r2SCAN gives the Ti2AlC MAX phase(10-10) surface a WF of 4.06 eV.